{"formula": "the gas-phase dissociation InF2⁻ → InF⁻ + F", "xc": "ωB97M-V//ωB97X-D3(BJ)", "remark": "not checked against measurements", "ΔE_diss(0 K) [eV]": 5.53}
{"formula": "N2* → 2 N* on Mo(110)", "xc": "rev-vdW-DF2", "remark": "not checked against measurements", "ΔE of reaction with adsorbates at infinite separation [eV]": -1.97}
{"formula": "the gas-phase dissociative ionization e⁻ + IrF → Ir + F⁺ + 2 e⁻", "xc": "B2GP-PLYP-D3(BJ)//ωB97X-D3(BJ)", "remark": "not checked against measurements; includes a large, rough spin-orbit shift", "0 K thermochemical limit for the reaction [eV]": 21.36}
{"formula": "gas-phase dissociative ionization e⁻ + SiH2(iBu) → SiH(iBu) + H⁺ + 2 e⁻", "xc": "CCSD(T)//ωB97X-D3(BJ)", "remark": "not checked against measurements", "0 K thermochemical limit for the reaction [eV]": 16.45}
{"formula": "monoclinic HfO2", "sg": "P21/c", "case": "Cr on Hf's site, charge 0, spin 1, about C1 symmetry, nucleus: Cr with 6 O at 1.80 to 2.28 Å, part of the defect and with the most spin", "xc": "PBEsol on HSE06 geometries", "remark": "transition-metal guests' couplings missed their lab check; the orbital term is left out, and may be large", "isotropic component of the chromium-53 hyperfine tensor [MHz]": 27.5, "anisotropic hyperfine constant b of ⁵³Cr (A∥ = a + 2b) [MHz]": -12.0}
{"formula": "the aqueous cleavage of the Si-Si bond of SiH2(OH)-SiH2CH3 (a cluster model of carbon-doped silicon) by HF2⁻", "case": "3 further explicit waters, etchant at 1 mol/L, associative path", "xc": "DLPNO-CCSD(T)/CBS//B3LYP-D4 plus ωB97M-V/SMD solvation", "remark": "this method missed its lab check; the change with temperature is unreliable", "log10 of the per-bond transition state theory rate in s⁻¹ at 80 °C in 1 M etchant": -3.4}
{"formula": "amorphous SiOCN with 11 at.% H (Si40O40N18C10H14 model)", "case": "one Ar atom, deepest energy well in a single cell, centered 2.78 Å from the closest atom of the undisturbed matrix, with a closest contact of 2.78 Å between Ar and H", "xc": "r²SCAN on r²SCAN+rVV10 geometries", "remark": "not checked against measurements; the glass is a bond-switching model", "gas insertion energy E_ins (w.r.t. the free gas, negative for binding) [eV]": -0.08}
{"formula": "H transfer from adsorbed Hacac to the Pt(111) surface to form adsorbed acetylacetonate", "case": "Hacac: acetylacetone (enol), acac: acetylacetonate", "xc": "harmonic transition-state theory on rev-vdW-DF2", "remark": "this method missed its lab check on barriers", "log₁₀ of the forward rate constant k_f (s⁻¹) at 200 °C": 8.9, "log₁₀ of the forward rate constant k_f (s⁻¹) at 300 °C": 9.9, "log₁₀ of the forward rate constant k_f (s⁻¹) at 400 °C": 10.6, "log10 of the reverse rate constant in s⁻¹ at 300 °C, per site at unit coverages": 10.9, "log10 of the fraction of gas-phase collisions with the surface that lead to reaction at 300 °C": 0.0}
{"formula": "stepped Ru(10-15) with one Ru atom at a depth of 2.3 Å replaced by I", "xc": "r²SCAN+rVV10 on rescaled rev-vdW-DF2 geometries", "remark": "the same calculation in rev-vdW-DF2 missed its lab check on pure metals; metastable, as a structure with a displaced host atom lies over 1 eV lower", "substitutional formation energy E_f (μ_I from gaseous HI minus 1/2 H2, μ_Ru from bulk solid Ru) [eV]": 3.53, "impurity segregation energy, E(this site) − E(same site type 3.9 Å deep) [eV]": -0.28}
{"formula": "hydroxylated α-Al2O3(0001) with a bridging OH density of 15.3 nm⁻²", "case": "band of the O-C stretch of CH3 bonded to O (the lower in wavenumber of 2 such; 2 modes per cell) at the reacting site after the step O-H* + Hf(OMe)4 → O-Hf(OMe)3* + MeOH, cell covering 1.4 square nanometres", "xc": "r²SCAN+rVV10", "remark": "such values missed their lab check in r2SCAN+rVV10; the product may have lower forms", "harmonic vibrational frequency (intensity-weighted average) [cm^-1]": 1109}
{"formula": "gaseous W(O)Me2", "case": "name: dimethyloxotungsten", "xc": "B2GP-PLYP-D3(BJ)//ωB97X-D3(BJ)", "remark": "a ground state's spin is unsure", "singlet energy relative to the triplet (without ZPE) [eV]": 0.01}
{"formula": "(101) surface of α-cristobalite SiO2 with 4.9 Q³ silanols/nm²", "case": "band of the C-C stretch of CH bonded to two C and Hf (mixed with the bend of CH bonded to two C and Hf; the 2nd highest in wavenumber of 3 such; 6 modes per cell) at the reacting site after the step O-H* + Hf(MeCp)2Me(OMe) → O-Hf(MeCp)2(OMe)* + CH4, cell covering 1.6 square nanometres", "xc": "r²SCAN+rVV10", "remark": "not checked against measurements; the product may have lower forms", "out-of-plane IR intensity per cell [km/mol]": 3.2}